DFT results

Q: What does r²SCAN-D4//PBE0-D3(BJ) give for the gas-phase reaction AlEt → Al + Et (remark: not checked against measurements)?
A: The enthalpy of bond dissociation at 298 K is 246.3 kJ mol⁻¹.

Task: estimate the r²SCAN+rVV10//rev-vdW-DF2 result for dissociation of adsorbed CH3C(CH)O into CH3CCH* and O* on Si-terminated CoSi2(111) (remark: the same calculation in rev-vdW-DF2 missed its lab check).
Answer: forward barrier Ea,fwd, referenced to the adsorbed reactant 1.22 eV

Q: What does optB88-vdW//rev-vdW-DF2 give for C2H4 on the (111) surface of rhodium (remark: the same calculation in rev-vdW-DF2 missed its lab check on binding energies)?
A: The harmonic ΔG_ads at 200 °C, 10 Pa is -0.06 eV, the harmonic ΔG_ads at 300 °C, 10 Pa is 0.18 eV and the harmonic ΔG_ads at 400 °C, 10 Pa is 0.41 eV.

Task: estimate the optB88-vdW//r²SCAN+rVV10 result for the reaction [C5H7O2]* + MoOF4 → F* + [C5H7O2]MoOF3 at a full inhibitor layer of acetylacetone (enol) (bound by Hacac + NH2* → C5H7O2* + NH3; 3.4 per nm²), less one molecule per cell, on amorphous Si3N4 with 4.3 NH2 and 4.3 NH per nm² (1.16 nm² cell) (remark: not checked against measurements; an unconfirmed saddle; its edge-sharing tetrahedra may be unusually reactive; one patch of a glass that a learned potential made; the slab has a lower form).
Answer: energy of the transition state with respect to the separated reactants 1.04 eV and transition-state energy relative to the adsorbed state 2.31 eV

Q: What does CCSD(T)//ωB97X-D3(BJ) give for dissociative electron attachment to gas-phase TiCl2Br yielding TiClBr⁻ + Cl (remark: not checked against measurements; a ground state's spin is unsure)?
A: The thermochemical onset at 0 K is 3.31 eV.

Q: What does r²SCAN with HSE06 band edges give for Hf on Al's site in alpha-Al2O3 in R-3c (remark: spin-orbit coupling matters here, and is left out; less sure for a partly filled d or f shell; the host's gap may be too narrow; this method missed its lab check)?
A: The (0/1+) CTL above the VBM is 6.87 eV, the (0/1+) CTL below the CBM is 1.24 eV, the (1-/0) CTL above the VBM is 7.62 eV and the (1-/0) CTL below the CBM is 0.49 eV.

Q: What does ωB97M-V/SMD//B3LYP-D4 give for the aqueous cleavage of the Si-O bond of Si(OSi(OH)3)F2-OSi(OH)3 (a cluster model of SiO2) by OH⁻ (3 further explicit waters, etchant at 1 mol/L, associative path) (remark: this method missed its lab check)?
A: The ΔGRC relative to isolated reactants (T = 25 °C) is -47.0 kJ mol⁻¹, the activation free energy ΔG‡ from the isolated reactants to TS1 at 25 °C (H transfer with formation of the Si-O bond) is -25.6 kJ mol⁻¹, the free energy ΔG of the reaction intermediate referenced to infinitely separated reactants (adduct, 25 °C) is -66.9 kJ mol⁻¹, the Gibbs free energy of TS2 (Si–O bond cleavage) relative to the separated reactants at 25 °C is -15.8 kJ mol⁻¹ and the Gibbs free energy of the product complex relative to the separated reactants at 25 °C is -41.4 kJ mol⁻¹.

Task: estimate the r²SCAN result for TlCu2S2 (thallium copper sulfide) in #139 (r2SCAN structure).
Answer: areal ballistic conductance for transport normal to the (001) plane 0.181 ×10¹⁵ S/m², areal ballistic conductance for transport normal to the (100) plane 0.422 ×10¹⁵ S/m², areal ballistic conductance for transport normal to the (110) plane 0.407 ×10¹⁵ S/m², areal ballistic conductance for transport normal to the (101) plane 0.410 ×10¹⁵ S/m² and areal ballistic conductance for transport normal to the (111) plane 0.404 ×10¹⁵ S/m²